First-principles data

Within r2SCAN, an isolated [110] nanowire with a diameter of 0.78 nm, made of tetragonal niobium phosphide (space group I41md) (14 atoms per repeat, as Nb7P7) (remark: this method missed its lab check on elements' work functions; magnetic here, unlike the bulk, perhaps spuriously) is found to have a work function of 4.00 eV.
Within rev-vdW-DF2, an adlayer of cod on Al/Ir-terminated IrAl(110) (1.79 nm² cell, cod: 1,5-cyclooctadiene) is found to have a work function (2.2 per nm²) of 3.58 eV, a mean Bader charge per adsorbate (2.2 per nm²) of -0.33 e, a work function (2.8 per nm²) of 3.87 eV, a mean Bader charge per adsorbate (2.8 per nm²) of -0.25 e, a work function (3.4 per nm²) of 4.13 eV and a mean Bader charge per adsorbate (3.4 per nm²) of -0.27 e.
F adlayer on MnP-structured RhSi(011), Si-terminated, indexed in the b < a < c axis setting (1.58 nm² cell) was studied in rev-vdW-DF2 (remark: the surface itself rearranges; lies above a mixture of thinner and denser layers in rev-vdW-DF2; may be far too high, as forms that rebuild the surface were set aside), where its work function (10.1 per nm²) equals 6.81 eV and its mean Bader charge per adsorbate (10.1 per nm²) equals -0.84 e.
Within r2SCAN, an isolated [110] nanowire with a diameter of 1.48 nm, made of tetragonal copper dialuminide (space group I4/mcm) (102 atoms per repeat, as Al68Cu34) (remark: this method missed its lab check on elements' work functions) is found to have a work function of 4.30 eV.
Within rev-vdW-DF2, an adlayer of TaCp on Si-terminated TaSi2(10-12) (2.04 nm² cell) (remark: the surface itself rearranges) is found to have a work function (3.4 per nm²) of 3.77 eV and a mean Bader charge per adsorbate (3.4 per nm²) of 0.51 e.
A self-supporting film (orientation (010), thickness 1.17 nm) of orthorhombic nickel monosilicide (space group Pnma) (7 atomic layers) was studied in RPBE on rescaled r²SCAN geometries (remark: this method missed its lab check on elements' work functions), where its work function equals 4.63 eV.
CHC adlayer on the Mo(111) surface (1.2 nm² cell) was studied in rev-vdW-DF2, where its work function (5.8 per nm²) equals 4.13 eV, its mean Bader charge per adsorbate (5.8 per nm²) equals -1.52 e, its work function (6.7 per nm²) equals 4.08 eV, its mean Bader charge per adsorbate (6.7 per nm²) equals -1.41 e, its work function (7.5 per nm²) equals 4.07 eV and its mean Bader charge per adsorbate (7.5 per nm²) equals -1.33 e.
a CH overlayer on the Al-terminated (110) face of γ-TiAl (1.37 nm² cell) was studied in rev-vdW-DF2, where its work function (6.6 per nm²) equals 3.67 eV and its mean Bader charge per adsorbate (6.6 per nm²) equals -1.80 e.
Within rev-vdW-DF2, O adatom layer on the (10-15) face of ruthenium (1.35 nm² cell) (remark: the surface itself rearranges) is found to have a work function (21.4 per nm²) of 6.76 eV and a mean Bader charge per adsorbate (21.4 per nm²) of -0.75 e.
An isolated [110] nanowire with a diameter of 0.46 nm, made of cubic platinum (space group Fm-3m) (3 atoms per repeat) was studied in r²SCAN on rescaled PBEsol geometries (remark: this method missed its lab check on elements' work functions), where its work function equals 5.24 eV.
Within r2SCAN, a free-standing 0.45 nm thick (100) film of NiSi2 (space group Fm-3m) (3 atomic layers, both faces Si-terminated) (remark: this method missed its lab check on elements' work functions) is found to have a work function of 4.77 eV.
initially clean Cu(100) after adsorption of 7.9 Cl atoms per nm² (1.01 nm² cell) was studied in r²SCAN+rVV10 (remark: this method missed its lab check on level shifts), where its work function equals 5.36 eV and its change in work function from the unmodified surface equals 0.76 eV.